DFT results

1. BPt₂ (Pnnm, orthorhombic), (010) face, 13.9 Å film: hybrid DFT (HSE06) (remark: doubtful) mean density of states in a window of roughly ±0.2 eV centred on EF 0.195 states/eV per atom
2. Au₄BiPd₅ (P4/mmm, tetragonal), (110) face, 9.5 Å film: hybrid DFT (HSE06) mean density of states in a window of roughly ±0.2 eV centred on EF 0.266 states/eV per atom
3. AuCa₂Mg (P4/mmm, tetragonal), (110) face, 5.1 Å film: DFT (PBEsol) (remark: doubtful) mean density of states in a window of roughly ±0.2 eV centred on EF 0.953 states/eV per atom
4. As₂YbZn₂ (P3̄m1, trigonal): DFT (r2SCAN) (remark: 4f levels left out) mean density of states in a window of roughly ±0.2 eV centred on EF 1.429 states/eV per atom
5. TaMo5 (P-3m1), (10-10) surface, 3.9 Å film: hybrid DFT (HSE06) mean density of states in a window of roughly ±0.2 eV centred on EF 0.777 states/eV per atom
6. CuIn₄Y₅ (P4/mmm, tetragonal), (110) face, 9.9 Å film: vdW-DF2 mean density of states in a window of roughly ±0.2 eV centred on EF 0.841 states/eV per atom
7. SrZn3 (R-3m), (11-20) surface, 6.5 Å film: DFT (r2SCAN) mean density of states in a window of roughly ±0.2 eV centred on EF 0.572 states/eV per atom
8. InPd4Sb3 (Imm2): rMS-RPBEl mean density of states in a window of roughly ±0.2 eV centred on EF 0.443 states/eV per atom
9. NbSe₄ (P4/mcc, tetragonal): DFT (PBEsol) mean density of states in a window of roughly ±0.2 eV centred on EF 0.266 states/eV per atom
10. Co₃Cr, film, in (0001) orientation,, about 8 Å thick, with Ir for the outermost Co: DFT (r2SCAN) (remark: doubtful: the cells may be in different spin or electronic states, so their differences needn't come from the stated change) mean density of states in a window of roughly ±0.2 eV centred on EF 0.857 states/eV per atom, spin polarization around the Fermi energy -31.73 %, largest local spin magnetic moment μ_spin 2.311 μB
11. GaYZr₂, film, in (110) orientation,, about 8 Å thick (on the ordered crystal's own axes), with Hf for the outermost Zr: r2SCAN-L mean density of states in a window of roughly ±0.2 eV centred on EF 1.107 states/eV per atom
12. AuLaSn (P6₃mc, hexagonal): HSE03 mean density of states in a window of roughly ±0.2 eV centred on EF 0.192 states/eV per atom
13. PdAuBi4 (P21/c), (010) surface, 6.8 Å film: DFT (PBEsol) (remark: doubtful) mean density of states in a window of roughly ±0.2 eV centred on EF 0.572 states/eV per atom
14. Br₄Cl₂RuTl₂ (C2/m, monoclinic): DFT (PBEsol) mean density of states in a window of roughly ±0.2 eV centred on EF 0.539 states/eV per atom, spin polarization around the Fermi energy -91.39 %, largest local spin magnetic moment μ_spin 1.200 μB
15. AlW₂, film, in (112̄0) orientation,, about 13 Å thick ({110} on the underlying cubic axes), with Cu for the outermost Al: DFT (r2SCAN) mean density of states in a window of roughly ±0.2 eV centred on EF 0.666 states/eV per atom
16. NiScTi (P6̄2m, hexagonal), (101̄0) face, 14.5 Å film: hybrid DFT (HSE06) mean density of states in a window of roughly ±0.2 eV centred on EF 0.615 states/eV per atom
17. Al₃Rh (P6₃/mmc, hexagonal): BLYP mean density of states in a window of roughly ±0.2 eV centred on EF 0.206 states/eV per atom
18. UCuSb2 (P4/nmm), (101) surface, 3.9 Å film: BEEF-vdW mean density of states in a window of roughly ±0.2 eV centred on EF 1.378 states/eV per atom, spin polarization around the Fermi energy 76.62 %, largest local spin magnetic moment μ_spin 2.660 μB
19. Ba₂Ga₆PdPt (R3̄m, rhombohedral), (112̄0) face, 9.8 Å film: DFT (PBEsol) (remark: doubtful: the cell's symmetry or starting geometry may have kept it from a lower structure) mean density of states in a window of roughly ±0.2 eV centred on EF 0.432 states/eV per atom
20. Sr2MgZn, (110) film, about 8 Å thick, with In for the outermost Mg: DFT (r2SCAN) (remark: doubtful) mean density of states in a window of roughly ±0.2 eV centred on EF 0.934 states/eV per atom
21. CaIn₇Pd₂ (I4/mmm, tetragonal), (100) face, 9.2 Å film: DFT (r2SCAN) (remark: doubtful) mean density of states in a window of roughly ±0.2 eV centred on EF 0.601 states/eV per atom
22. AgMgSr (P4/nmm, tetragonal), (100) face, 6.8 Å film: r2SCAN+SOC mean density of states in a window of roughly ±0.2 eV centred on EF 0.650 states/eV per atom
23. NiTa2S6 (C2/m), sheet, 1 layer: r2SCAN+rVV10 mean density of states in a window of roughly ±0.2 eV centred on EF 0.135 states/eV per atom
24. AlCuPdZn, film, in (110) orientation,, about 11 Å thick, with Ga for the outermost Al: DFT (LDA) (remark: doubtful) mean density of states in a window of roughly ±0.2 eV centred on EF 0.309 states/eV per atom